First-principles data

Compound; Symmetry; Case; Theory; Remark; Result; experiment
Sc3In2Ga2N7; R3m; Si substituting for N (site 3 of 7), 4.76% Si; DFT (r2SCAN); -; "lattice constant a 3.216 Å; lattice constant c 54.36 Å; mean distance from the doped site to its 6 nearest neighbours 2.564 Å; change in volume per atom 4.725 %"; -
V2UO6; P-31m; -; MVS; doubtful; "density of states within about 0.4 eV of the Fermi level 0.495 states/eV per atom; spin polarisation near the Fermi level 97.99 %; largest spin moment on one atom 1.348 μB"; -
Nb2Zr3Hf3N8; C2/m; neutral interstitial C atom (C_i), 48-atom supercell; MS1; -; density of states within about 0.4 eV of the Fermi level 0.295 states/eV per atom; -
(11-20)-oriented Zn2Be2MgS5 surface; R3m; film 3.7 angstroms in thickness; DFT (PBEsol); -; surface energy 0.37 J/m²; -
TaRuCoGa; F-43m; neutral Ta-on-Ga antisite, 32-atom cell; PBEsol+DMFT; -; "largest lasting moment of a d shell in the paramagnet 0.786 μB; largest instantaneous moment of a d shell 1.547 μB"; -
B-ditantalum pentoxide; C2/c; -; vdW-DF; doubtful: it includes the strain energy of another functional's geometry; formation energy -3.16 eV per atom; Ta2O5 (β, orthorhombic): formation enthalpy = -2047.3 kJ/mol, or -3.0313 eV/atom
Bi10Te3; R-3m; neutral missing Bi atom (V_Bi) (site 2 of 5), 52-atom supercell; rVV10; -; density of states within about 0.4 eV of the Fermi level 0.314 states/eV per atom; -
(001)-oriented La2Mg surface; Cmcm; film 8.6 angstroms in thickness; r2SCAN+SOC; doubtful: the cells may differ in a second way, such as a distortion that only some of them made, so their differences needn't come from the stated change; work function 3.10 eV; -
Ni2La2GeSi; P4mm; neutral Ni on the Ge site (Ni_Ge), 24-atom supercell; DFT (r2SCAN); -; density of states within about 0.4 eV of the Fermi level 0.762 states/eV per atom; -
Zr3Ti3Ge2Si; P-62m; -; PET-MAD-S 1.6 (machine-learned potential); -; volume 18.2 Å³ per atom; -
barium trisulfide (BaS3); Aea2; -; hybrid DFT (HSE06); doubtful: two programs disagree under PBEsol; lattice constant a 7.080 Å; -
ZrBrCl; -; sheet; HISS; doubtful; electron affinity 2.81 eV; -